DFT results

Within MACE-MPA-0 (machine-learned potential), a sulfur-for-nitrogen substitution (next to 3 Ta and 3 Ti) in Ti3TaAl2N2 (P3m1) (1 in 8) is found to have a substitution energy of 2.76 eV. Cu substituting for Pd in SrPd4In (F-43m) (1 in 16) was studied in r2SCAN, where its substitution energy equals 0.29 eV. Within OFR2, Hf substituting for Ta in TaNb2Rh3 (P4/mmm) (1 in 4) (remark: doubtful: it includes the strain energy of another functional's geometry) is found to have a substitution energy of -0.26 eV. Within r2SCAN, Pb substituting for Bi in BiTlF6 (R-3) (1 in 4) is found to have a substitution energy of 1.60 eV. Within MACE-MPA-0+D3(BJ) (machine-learned potential), a hydrogen-for-oxygen substitution in zircon-type ZrSiO4 (1 in 24) is found to have a substitution energy of 3.89 eV. Within r2SCAN+SOC, a nitrogen-for-carbon substitution (next to 3 Hf and 3 Ti) in HfWTi2C4 (R-3m) (1 in 16) is found to have a substitution energy of -2.02 eV. A cadmium-for-zinc substitution (site 1 of 3) in YbZn11 (I41/amd) (1 in 22) was studied in MACE-MPA-0 (machine-learned potential), where its substitution energy equals 0.07 eV. Within r2SCAN+rVV10+SOC, a strontium-for-barium substitution in BaTeS3 (Pnma) (1 in 8) (remark: doubtful: it includes the strain energy of another functional's geometry) is found to have a substitution energy of 0.50 eV. A chlorine-for-tellurium substitution in Y4As3Te (P63/mmc) (1 in 6) was studied in r2SCAN+SOC (remark: doubtful: it includes the strain energy of another functional's geometry), where its substitution energy equals 0.22 eV. Within PBEsol, a tantalum-for-hafnium substitution in HfPd6Al (P4/mmm) (1 in 4) is found to have a substitution energy of 1.13 eV. A calcium-for-magnesium substitution in MgW2O6 (Pmn21) (1 in 4) was studied in r2SCAN+SOC (remark: doubtful: it includes the strain energy of another functional's geometry), where its substitution energy equals -1.62 eV. A hafnium-for-titanium substitution in TiV5W2 (I4/mmm) (1 in 4) was studied in r2SCAN+D3(BJ)-ATM, where its substitution energy equals 0.70 eV. An iridium-for-cobalt substitution in TiCoNiZn (I-4m2) (1 in 8) was studied in PBEsol, where its substitution energy equals -0.58 eV. Within r2SCAN, Cl substituting for S in Nb5S4 (I4/m) (1 in 12) is found to have a substitution energy of 1.39 eV. An antimony-for-indium substitution in Pd3In (Pm-3m) (1 in 8) was studied in r2SCAN+D3(BJ)-ATM, where its substitution energy equals 0.01 eV. Au substituting for Rh in Mg3YRhNi7 (R3m) (1 in 4) was studied in HSE06, where its substitution energy equals 0.05 eV.